Simulation summary

The reaction GeH2(g) + H* → GeH3* (insertion in a surface bond) at a surface Ge atom next to Si on Si(001)-2x1:H (2.36 nm² slab cell) was studied in r2SCAN+rVV10, where its d(Ge–Ge) at the TS (bond formed) equals 2.77 Å, its transition-state interatomic distance of the Ge–H bond made in the reaction equals 1.57 Å, its transition-state interatomic distance of the Ge–H bond broken in the reaction equals 2.14 Å and its lower-bound estimate of the transition structure's imaginary frequency equals 479 1/cm.